Simulation summary

Within r²SCAN, an In atom (bonded to 5 O; 3.66 Å from the defect) at an O vacancy (charge 0; the missing O was bonded to 1 In and 2 Ga; nearest metals Ga at 1.4 Å, Ga at 1.5 Å, In at 2.3 Å, In at 3.3 Å and In at 3.7 Å) in InGaZnO$_{4}$ (amorphous, quench rate = 270 K/ps) (remark: not checked against measurements; a learned potential made the glass; includes a lasting rearrangement of the glass; with the core hole its sign may differ) is found to have an initial-state In 1s core-level binding energy shift relative to the In average in the defect-free film of 0.92 eV and an In 1s binding energy shift in the initial-state approximation, relative to the same atom without the defect of 0.30 eV.